With PBEsol ΔSCF on r²SCAN+rVV10 geometries, we obtain for an O atom (in C2H6O3P; bonded to C and P; one of 2 alike) of the adsorbed product of the step O-H* + PO(OMe)3 → O-PO(OMe)2* + MeOH on OH-terminated α-cristobalite SiO2(101) bearing 4.9 single Si–OH groups per square nanometer (0.61 nm⁻² coverage) (remark: its lab check passed, but had no case like this; the product may have lower forms) a core-level O 1s binding energy (from the vacuum level of the adsorbate-free surface, calibrated to one measured line) of 539.38 eV and a core-level O 1s binding-energy shift (relative to the substrate's own line) of 1.44 eV.

With r²SCAN ΔSCF on r²SCAN+rVV10 geometries, we obtain for an O atom (bonded to C, and to Hf of the surface) of intact adsorbed CoCp(CO)2 on clean monoclinic HfO2(001) surface (0.95 nm⁻² coverage) (remark: its lab check passed, but had no case like this; the surface is metastable, as it has a lower form; a bond of the surface opens; less sure, as electrons probably drifted into a level that the hole pulls down) a core-level O 1s binding energy (from the vacuum level of the adsorbate-free surface, calibrated to one measured line) of 537.11 eV, a core-level O 1s binding-energy shift (relative to the substrate's own line) of 1.06 eV and a final-state (screening) part of the O 1s shift (relative to the substrate's own line) of 0.48 eV.

With r²SCAN ΔSCF on r²SCAN+rVV10 geometries, we obtain for an O atom (in CH3AlClO3; bonded to O and C; accepting an H bond from O) of the adsorbed product of the step O-AlMeCl* + O3 → O-AlCl(CH2-OOOH)* (earlier: AlMe2Cl monomer binds at O-H and loses Me as CH4) on hydroxylated α-Al2O3(0001) surface with 15.3 bridging OH groups per nm² (0.73 nm⁻² coverage) (remark: its lab check passed, but had no case like this; the product may have lower forms) a core-level O 1s binding energy (from the vacuum level of the adsorbate-free surface, calibrated to one measured line) of 537.55 eV, a core-level O 1s binding-energy shift (relative to the substrate's own line) of 3.31 eV, an initial-state part of the O 1s shift (relative to the substrate's own line) of 3.14 eV and a final-state (screening) part of the O 1s shift (relative to the substrate's own line) of 0.17 eV.

With r²SCAN ΔSCF on r²SCAN+rVV10 geometries, we obtain for an O atom (bonded to H and C; donating an H bond to O) of intact adsorbed HCOOH on hydroxylated β-Ga2O3(010) (5.8 terminal OH/nm², 5.8 bridging OH/nm²) (0.73 nm⁻² coverage) (remark: its lab check passed, but had no case like this; partly dissociated, with a bond stretched by over 18%; at best metastable, as a reacted form is lower) a core-level O 1s binding energy (from the vacuum level of the adsorbate-free surface, calibrated to one measured line) of 538.29 eV, a core-level O 1s binding-energy shift (relative to the substrate's own line) of 2.55 eV, an initial-state part of the O 1s shift (relative to the substrate's own line) of 1.29 eV and a final-state (screening) part of the O 1s shift (relative to the substrate's own line) of 1.26 eV.

With PBEsol ΔSCF on r²SCAN+rVV10 geometries, we obtain for an O atom (in C3H7AlO; bonded to C and Al, and to Ga of the surface) of the adsorbed product of the step O-H* + O-AlMe(OiPr)* → (O)2Al(OiPr)* + CH4 (earlier: AlMe2(OiPr) monomer binds at O-H and loses Me as CH4) on InGaZnO4 (amorphous, 6.9 surface OH per nm²) (0.86 nm⁻² coverage) (remark: its lab check passed, but had no case like this; one small patch, and a learned potential made the glass; the surface is metastable, as it has a lower form; the product may have lower forms) a core-level O 1s binding energy (from the vacuum level of the adsorbate-free surface, calibrated to one measured line) of 537.03 eV and a core-level O 1s binding-energy shift (relative to the substrate's own line) of 2.39 eV.

With r²SCAN ΔSCF on r²SCAN+rVV10 geometries, we obtain for a surface O atom (bonded to 3 Zn, and to Al of the adsorbate; 1.5 Å below the adsorbate-free surface's top heavy atom) beside the adsorbed product of the step O-H* + AlCl3 → O-AlCl2* + HCl on hydroxylated hexagonal (wurtzite) ZnO(10-10) with terminal OH at 3.0, bridging OH at 3.0 and H2O at 3.0 per nm² (0.75 nm⁻² coverage) (remark: its lab check passed, but had no case like this; the product may have lower forms) a core-level O 1s binding energy (from the vacuum level of the adsorbate-free surface, calibrated to one measured line) of 535.95 eV, a core-level O 1s binding-energy shift (relative to the substrate's own line) of 0.99 eV, an initial-state part of the O 1s shift (relative to the substrate's own line) of 0.58 eV and a final-state (screening) part of the O 1s shift (relative to the substrate's own line) of 0.41 eV.

With HSE06 ΔSCF on r²SCAN+rVV10 geometries, we obtain for a surface O atom (bonded to H and 3 La; 0.3 Å below the adsorbate-free surface's top heavy atom) beside the adsorbed product of the step O-H* + TaCl5 → O-TaCl4* + HCl on hydroxylated hexagonal La2O3(0001), with 10.0 OH per nm² (coverage 0.83 per nm²) (remark: its lab check passed, but had no case like this; one of several forms of this termination; the surface is metastable, as it has a lower form; the product may have lower forms; a little less sure, as it converged slowly) a core-level O 1s binding energy (from the vacuum level of the adsorbate-free surface, calibrated to one measured line) of 534.14 eV.

Calculations on an O atom (in C12H10Co2O6; bonded to C, and to Zr of the surface) of reacted dicobalt hexacarbonyl tert-butylacetylene (rearranged) on hydroxylated monoclinic ZrO2 (-111) facet with 4.5 μ-OH groups per nm² (0.75 nm⁻² coverage) with PBEsol ΔSCF on r²SCAN+rVV10 geometries (remark: its lab check passed, but had no case like this; other products may be lower) yield a core-level O 1s binding energy (from the vacuum level of the adsorbate-free surface, calibrated to one measured line) of 536.46 eV and a core-level O 1s binding-energy shift (relative to the substrate's own line) of 1.63 eV.

With RPBE ΔSCF on r²SCAN+rVV10 geometries, we obtain for an O atom (in C4H10O3P; bonded to P, and to Mo of the surface; accepting an H bond from O) of reacted BuPO3H2 (split into C4H10O3P (on Mo) and H (on O)) on Mo(110)-(2×1)-O (θ = 1/2, 3-fold hollow sites) (0.55 nm⁻² coverage) (remark: its lab check passed, but had no case like this; other products may be lower) a core-level O 1s binding energy (from the Fermi level, calibrated to one measured line) of 531.48 eV.

With HSE06 ΔSCF on r²SCAN+rVV10 geometries, we obtain for an O atom (in Cl2MoO2; bonded to Mo, and to Si of the surface) of reacted MoO2Cl2 (turned into Cl3MoO2 (with Cl from the slab, on Si)) on Si0.5Ge0.5(100)-(2×1), with one Cl on each dimer atom (coverage 0.82 per nm²) (remark: its lab check passed, but had no case like this; one random arrangement of the alloy; other products may be lower; less sure, as electrons probably drifted into a level that the hole pulls down) a core-level O 1s binding energy (from the vacuum level of the adsorbate-free surface, calibrated to one measured line) of 536.84 eV.

Calculations on a surface O atom (bonded to Ti, and to Ti of the adsorbate; 0.1 Å below the adsorbate-free surface's top heavy atom) beside the adsorbed product of the step O-TiI3* + H2O → O-TiI2(OH)* + HI (earlier: TiI4 binds at O-H and loses I as HI) on hydroxylated anatase TiO2(001), with 4.7 terminal OH per nm² (coverage 0.78 per nm²) with PBEsol ΔSCF on r²SCAN+rVV10 geometries (remark: its lab check passed, but had no case like this; the real surface's full reconstruction is left out; the product may have lower forms) yield a core-level O 1s binding energy (from the vacuum level of the adsorbate-free surface, calibrated to one measured line) of 536.01 eV and a core-level O 1s binding-energy shift (relative to the substrate's own line) of 0.32 eV.